Calculated properties

Formula & Symmetry & Case & Functional & Remark & Result \\
\hline
α-cristobalite SiO2(101) with 4.9 single silanols per nm² & - & gain peak (mostly the O-H stretch of hydrogen-bonded OH bonded to Mo) in the infrared difference spectrum (after less before, reacting groups only, field normal to the surface, 20 cm-1 line width) of the step O-MoCl3(OH)* + H2O → O-MoCl2(OH)2* + HCl (earlier: MoCl5 binds at O-H and loses Cl as HCl, then H2O replaces the grafted group's Cl with OH, releasing HCl), 1.6 nm² cell & r2SCAN+rVV10 & such values missed their lab check in r2SCAN+rVV10; the product may have lower forms & vibrational frequency in the harmonic approximation 3157 1/cm \\
Ir(111), with a quarter layer of O in fcc hollows (2×2) & - & band of the C-H stretch of CH2 bonded to two C (the highest in wavenumber of 3 such; 2 modes per cell) at the reacting site after the step Ru(EtCp)2 → C14H17Ru* + H* (Ru(EtCp)2 dissociates at a C-H bond of an ethyl's CH3), slab model with a cell area of 1.0 nm² & GGA-PBEsol & such values missed their lab check in r2SCAN+rVV10; the product may have lower forms & intensity-weighted band centre (harmonic) 2939 1/cm \\
(10-10) surface of β-Si₃N₄ bearing 4.5 NH₂ and 4.5 NH per square nanometer & - & band of the Si-N stretch of NH2 bonded to Hf and Si (mixed with the wag of NH2 bonded to Si; 2 modes per cell) at the reacting site after the step N-H* + Hf(NMe2)4 → N-Hf(NMe2)3* + HNMe2, slab model with a cell area of 1.3 nm² & GGA-PBEsol & such values missed their lab check in r2SCAN+rVV10; the product may have lower forms & intensity-weighted band centre (harmonic) 745 1/cm \\
otherwise hydrogen-covered silicon (110) face & - & band of the wag of GeH2 bonded to Ge and Si (mixed with the bend of SiH bonded to three Si; one mode per cell) at the reacting site after the step Ge2H6(g) → Ge2H5* + H* (at two bonded surface atoms (bare Si and bare Si)), slab model with a cell area of 1.3 nm² & r2SCAN+rVV10 & the product may have lower forms & vibrational frequency in the harmonic approximation 620 1/cm; harmonic freq. (deuterated, H → D) 453 1/cm \\
Ru(0001) with 0.25 ML of O in hcp hollows, (2×2) & - & band of the skeletal bend at N bonded to two C and two Ru (mixed with the antisymmetric Ru-N stretch of N bonded to two C and two Ru; the 2nd highest in wavenumber of 3 such; one mode per cell) at the reacting site after the step Ti(NMe2)4 → Ti(NMe2)3* + NMe2*, slab model with a cell area of 1.0 nm² & r2SCAN+rVV10 & such values missed their lab check in r2SCAN+rVV10; the product may have lower forms & vibrational frequency in the harmonic approximation 447 1/cm \\
hydroxylated monoclinic HfO₂(-111) slab carrying 2.3 bridging and 2.3 terminal OH groups per square nanometer & - & band of the Hf-O stretch of OH bonded to Al and Hf (one mode per cell) at the reacting site after the step O-H* + AlEt3 → O-AlEt2* + C2H6, slab model with a cell area of 1.3 nm² & rev-vdW-DF2 & such values missed their lab check in r2SCAN+rVV10; the product may have lower forms & vibrational frequency in the harmonic approximation 418 1/cm \\
clean (110) surface of molybdenum & - & band of the antisymmetric Mo-O stretch of O bonded to C and three Mo (one mode per cell) at the reacting site before the step OMe* → O* + CH3* (earlier: OMe is adsorbed alone), slab model with a cell area of 1.1 nm² & r2SCAN+rVV10 & such values missed their lab check in r2SCAN+rVV10 & vibrational frequency in the harmonic approximation 327 1/cm; harmonic freq. (deuterated, H → D) 316 1/cm \\
Al₂O₃(0001) (α phase, bare surface) & - & band of the symmetric Si-C stretch of CH3 bonded to Si (one mode per cell) at the reacting site after the step SiMe2(NMe2)2 → SiMe2(NMe2)* + NMe2*, slab model with a cell area of 1.4 nm² & r2SCAN+rVV10 & such values missed their lab check in r2SCAN+rVV10; other bonds also changed, which the equation doesn't show; the product may have lower forms & vibrational frequency in the harmonic approximation 707 1/cm \\
wurtzite GaN & P63mc & P on N's site next to interstitial Ga, charge +3, Cs symmetry, local vibrational mode: the 3rd highest of 3, in a phonon gap & RPBE at r2SCAN's lattice & its lab check passed, but had no case like this & vibrational frequency in the harmonic approximation 403 1/cm \\
3C-CSi & F-43m & B_Si–B_C center, 3C polytype, charge -1, C3v symmetry, local vibrational mode: the 2nd highest of 2, 2-fold degenerate, in a phonon gap & HSE06 at r2SCAN's lattice & its lab check passed, but had no case like this & vibrational frequency in the harmonic approximation 731 1/cm \\